Computed values

crystal & space group & theory & energy of mixing ΔE_mix (reference states: SrBr2 and SrCl2, both in space group Pnma) [meV/atom] \\
\hline
monoclinic Sr4BrCl7 & Pm, monoclinic & LDA & 8.022 \\